Simulation summary

Calculations on lanthanum cerium actinium nitride (La₄Ce₃AcN₈) (space group #166) with r2SCAN meta-GGA yield a field gradient Vzz (Ac) of 18.3 ×10²¹ V/m² and a field gradient's asymmetry (Ac) of 0.00. Calculations on AgCrHfS4 (space group Imma) with r2SCAN meta-GGA yield a field gradient Vzz (Hf) of -10.0 ×10²¹ V/m², a field gradient's asymmetry (Hf) of 0.37, a quadrupole coupling size (Hf) of 817 MHz and a highest NQR line (Hf) of 173 MHz.